Compound	Symmetry	System	Functional	Index of refraction at λ = 155 nm (HSE06)	Birefringence Δn (λ = 155 nm, HSE06 bands)
manganese titanium sulfide (MnTi2S6)	P-3m1	wavelength: 155	DFT-HSE06	1.21	0.512